[optB88-vdW] Mn2B in I4/mcm, at 8 GPa: computed band gap = 0.00 eV; vs experimental value: Mn2B (phase not stated) at ambient pressure: band gap = 0 eV (a metal, no gap)
[r2SCAN meta-GGA] D019 Ti3In in P63/mmc: energy of formation = -0.19 eV/atom
[r²SCAN-L] ordered Cs₀.₇₅Rb₀.₂₅Au in No. 221: mean electron mass = 0.38 m_e
[optB88-vdW] YIn₃Sb₂Te₆ in No. 8: mean electron mass = 0.18 m_e
[PET-OMat-S (machine-learned potential)] TaNbCo3Cu in R3m: lowest optical phonon at the zone centre (negative if imaginary) = 21.99 cm⁻¹
[HSE06+D3] RuHfI₆ in No. 162, -0.75% biaxial strain in the (0001) plane: volume = 37.4 Å³/atom
[GGA-PBEsol] Ga5P3Sb2 in I-4m2: shear modulus (Hill average) = 41.19 GPa, Young's modulus (Hill average) = 103.0 GPa, elastic constant C11 = 132.9 GPa, elastic constant C12 = 24.14 GPa, elastic constant C13 = 48.82 GPa
[GGA-PBEsol] CdMgS2 in Pmn21: volume = 23.6 Å³/atom
[r2SCAN meta-GGA] CsLi2Cl2I in P21/m: static permittivity = 6.0
[BEEF-vdW] PbAgRbF₆ in No. 149: computed smallest direct gap = 1.247 eV
[LC-ωPBE] PbSrO₂ in No. 59: computed band gap = 6.65 eV
[GGA-PBEsol] Sc₃LaO₆ in No. 146 (remark: without LO-TO splitting): top optical phonon = 657 cm-1
[AK13] MgCd2HgSeTe3 in Cm: computed band gap = 1.47 eV
[HSE06 hybrid DFT] Mo₄WNb in No. 35: computed band gap = 0.00 eV
[SevenNet-l3i5 (machine-learned potential)] PdCa₂N₂ in No. 139: energy of formation = -0.57 eV/atom
[HSE06 hybrid DFT] Pd₂Ta₃HfSb₆ in No. 42: computed band gap = 0.00 eV
[HSE06 hybrid DFT] MoY₂O₂ in No. 139 (remark: not the ground state): computed band gap = 0.00 eV
[PET-OMat-S (machine-learned potential)] Al₇Ag in No. 123 (remark: without LO-TO splitting): top optical phonon = 300 cm-1
[r2SCAN meta-GGA] Al₂Cu₂S₃Te in No. 5, +0.75% biaxial strain in the (100) plane: static permittivity = 8.8
[r2SCAN meta-GGA] RbAuC2 in P4/mmm: volume = 26.2 Å³/atom
[PBEsol+DMFT] NiAs-type TiSe in P63/mmc: largest lasting moment of a d shell in the paramagnet = 0.246 μB, largest instantaneous moment of a d shell = 1.667 μB, mass enhancement of the quasiparticles = 1.353
[DD-r²SCANH+SOC] HfScSbO₆ in No. 149: computed smallest direct gap = 6.013 eV
[r2SCAN meta-GGA] AlZn₂Y₃ in No. 12: volume = 23.0 Å³/atom
[mBEEF] Zn₂Hg₂MgSe₅ in No. 119: mean electron mass = 0.10 m_e